{"compound": "MoSSe", "space_group": "P3m1", "system": "substitutional iodine impurity at the selenium site (site 3 of 3), 1 out of 12", "method": "PET-OMat-S+D3(BJ) (machine-learned potential)", "substitution energy [eV]": 1.06}
{"compound": "SnGe2", "space_group": "I-4m2", "system": "substitutional aluminum impurity at the germanium site (next to 4 Sn), 1 out of 20", "method": "HSE06", "substitution energy [eV]": 0.59}
{"compound": "Sc2AgSi2", "space_group": "P4/mbm", "system": "substitutional zirconium impurity at the scandium site, 1 out of 12", "method": "r2SCAN", "remark": "doubtful: it includes the strain energy of another functional's geometry", "substitution energy [eV]": -0.06}
{"compound": "Zr4BN2", "space_group": "P21/m", "system": "substitutional arsenic impurity at the nitrogen site, 1 out of 8", "method": "PET-OMat-S (machine-learned potential)", "substitution energy [eV]": 3.29}
{"compound": "ZrPdAl5", "space_group": "P4/mmm", "system": "substitutional nickel impurity at the palladium site, 1 out of 4", "method": "PET-OMat-S (machine-learned potential)", "substitution energy [eV]": 0.30}
{"compound": "Cd6SeTe5", "space_group": "P1", "system": "substitutional bromine impurity at the selenium site, 1 out of 4", "method": "vdW-DF2", "remark": "doubtful: it includes the strain energy of another functional's geometry", "substitution energy [eV]": -0.16}
{"compound": "Al6Ge5", "space_group": "R-3c", "system": "substitutional cadmium impurity at the germanium site (6-fold site), 1 out of 20", "method": "PET-OMAD-S (machine-learned potential)", "substitution energy [eV]": 1.26}
{"compound": "Ca2Ag4ZnGa3", "space_group": "C222", "system": "Ge substituting for Ga (4-fold site), 1 in 9", "method": "PBEsol", "substitution energy [eV]": 0.15}
{"compound": "Ge7C", "space_group": "Pmm2", "system": "Al substituting for Ge (site 1 of 5), 1 in 56", "method": "LDA", "remark": "doubtful: it includes the strain energy of another functional's geometry", "substitution energy [eV]": 0.17}
{"compound": "ScZrRh2", "space_group": "P4/mmm", "system": "substitutional titanium impurity at the scandium site, 1 out of 8", "method": "PBEsol", "substitution energy [eV]": 0.72}
{"compound": "Ti6CuAl5", "space_group": "Cmmm", "system": "substitutional niobium impurity at the titanium site (next to 6 Al, 2 Cu and 4 Ti), 1 out of 18", "method": "HSE06", "remark": "doubtful: it includes the strain energy of another functional's geometry", "substitution energy [eV]": -0.06}
{"compound": "CuHg2BS4", "space_group": "I-4", "system": "substitutional aluminum impurity at the mercury site (site 1 of 2), 1 out of 8", "method": "r2SCAN", "substitution energy [eV]": -1.43}